Simulation summary

H2 on the Al/Ir-terminated (110) surface of IrAl at an initial I coverage of 4.9 atoms nm⁻², simulation cell of 1.02 nm² in the surface plane; rev-vdW-DF2 (remark: it may split as it lands); q_Bader(ads): -0.02 e; adsorption-induced work function change: 0.00 eV; largest harmonic frequency of the adsorbed species: 4250 cm⁻¹